First-principles data

| Compound | Space group | Method | Im ε_inter at ħω = 0.5 eV | Im ε_inter at ħω = 0.75 eV | Im ε_inter at ħω = 1 eV | Im ε_inter at ħω = 1.25 eV | Im ε_inter at ħω = 1.5 eV | Im ε_inter at ħω = 2 eV |
|---|---|---|---|---|---|---|---|---|
| tetragonal Sc₂HfRh₅B₂ | #127 | r2SCAN meta-GGA | 54 | 54 | 31 | 23 | 18 | 15 |